First-principles data

- FeO (Cccm): a test of r2SCAN+U's magnetic order (no splitting calculated) mean AM spin splitting at the HSE06 level 0.000 eV
- Ni2VO4F (I41/amd): a study of an altermagnet's splitting in HSE06 (with r2SCAN+U's k-mesh correction) mean AM spin splitting at the HSE06 level 0.072 eV
- NiFeO2(OH)2 (Fdd2): a test of r2SCAN+U's magnetic order (no splitting calculated) mean AM spin splitting at the HSE06 level 0.000 eV
- BaCu2O2F2 (I41): a test of r2SCAN's magnetic order (no splitting calculated) mean AM spin splitting at the HSE06 level 0.000 eV
- Li2Co3MnO8 (R-3m): a test of r2SCAN+U's magnetic order (no splitting calculated) mean AM spin splitting at the HSE06 level 0.000 eV
- CuSiO3 (Pnma): a study of an altermagnet's splitting in HSE06 (with r2SCAN's k-mesh correction) (remark: from a coarse k-mesh) mean AM spin splitting at the HSE06 level 0.020 eV
- NaMnHO (I212121): a study of an altermagnet's splitting in HSE06 (with r2SCAN's k-mesh correction) (remark: from a coarse k-mesh) mean AM spin splitting at the HSE06 level 0.111 eV
- MnScO(AsO4) (C2/c): a test of r2SCAN+U's magnetic order (no splitting calculated) mean AM spin splitting at the HSE06 level 0.000 eV
- KCrCl3 (Cc): a study of an altermagnet's splitting in HSE06 (with r2SCAN+U+rVV10's k-mesh correction) (remark: from a coarse k-mesh) mean AM spin splitting at the HSE06 level 0.078 eV
- double perovskite Sr2CuWO6: a test of r2SCAN's magnetic order (no splitting calculated) mean AM spin splitting at the HSE06 level 0.000 eV
- Ba2NiH5 (I4mm): a test of r2SCAN's magnetic order (no splitting calculated) mean AM spin splitting at the HSE06 level 0.000 eV
- MnAsO4 (C2/c): a test of r2SCAN's magnetic order (no splitting calculated) mean AM spin splitting at the HSE06 level 0.000 eV
- Li3MnFe2F12 (I41md): a study of an altermagnet's splitting in HSE06 (with r2SCAN+U's k-mesh correction) (remark: from a coarse k-mesh) mean AM spin splitting at the HSE06 level 0.203 eV
- MoF3 (Fd-3m): a test of r2SCAN+U's magnetic order (no splitting calculated) mean AM spin splitting at the HSE06 level 0.000 eV
- Pd2(OH)F3 (P21): a study of an altermagnet's splitting in HSE06 (with r2SCAN's k-mesh correction) mean AM spin splitting at the HSE06 level 0.029 eV
- AlV2O4 (I41/amd): a study of an altermagnet's splitting in HSE06 (with r2SCAN+U's k-mesh correction) mean AM spin splitting at the HSE06 level 0.225 eV
- perovskite CaCoH3: a test of r2SCAN's magnetic order (no splitting calculated) mean AM spin splitting at the HSE06 level 0.000 eV
- parahibbingite (Fe2(OH)3Cl): a test of r2SCAN's magnetic order (no splitting calculated) mean AM spin splitting at the HSE06 level 0.000 eV
- BaCuMnO3 (C2/c): a test of r2SCAN's magnetic order (no splitting calculated) mean AM spin splitting at the HSE06 level 0.000 eV
- Mn2SnS4 (Cmmm): a study of an altermagnet's splitting in HSE06 (with r2SCAN's k-mesh correction) mean AM spin splitting at the HSE06 level 0.083 eV
- KAgVF7 (Imma): a test of r2SCAN+U's magnetic order (no splitting calculated) mean AM spin splitting at the HSE06 level 0.000 eV
- BaLa2CuO5 (P4/mbm): a test of r2SCAN's magnetic order (no splitting calculated) mean AM spin splitting at the HSE06 level 0.000 eV
- Li2VO3 (P-1): a test of r2SCAN+U's magnetic order (no splitting calculated) mean AM spin splitting at the HSE06 level 0.000 eV
- CuFeBr4 (P-42c): a study of an altermagnet's splitting in HSE06 (with r2SCAN+rVV10's k-mesh correction) (remark: from a coarse k-mesh) mean AM spin splitting at the HSE06 level 0.051 eV